Compound, Space group, System, Theory, Remark, Result
Li₂BiSbS₄, "Pmma, #51", pressure: 1 GPa, DFT-HSE06, -, calculated Eg 0.00 eV
AlTaO₄, "Cmmm, #65", (100)-plane biaxial strain: +2%, DFT-PBE, doubtful, lowest q = 0 optical phonon frequency ν_opt (minus sign if imaginary) -53.35 cm-1